DFT results

## zinc oxide (ZnO), Pb substituting for Zn
DFT (r2SCAN) results
nearest-neighbour Pb–O distance, charge state +2: 2.08 angstrom
off-center displacement of Pb (charge state +2): 0.03 angstrom
nearest-neighbour Pb–O distance, charge state +1: 2.18 angstrom
off-center displacement of Pb (charge state +1): 0.04 angstrom
nearest-neighbour Pb–O distance, charge state 0: 2.28 angstrom
off-center displacement of Pb (charge state 0): 0.11 angstrom

## sinoite (disilicon dinitride oxide), Pb substituting for Si
DD-RSH-CAM results
nearest-neighbour Pb–O distance, charge state +4: 2.11 angstrom
off-center displacement of Pb (charge state +4): 2.69 angstrom
nearest-neighbour Pb–O distance, charge state +1: 1.95 angstrom
off-center displacement of Pb (charge state +1): 0.39 angstrom
nearest-neighbour Pb–O distance, charge state 0: 1.96 angstrom
off-center displacement of Pb (charge state 0): 0.18 angstrom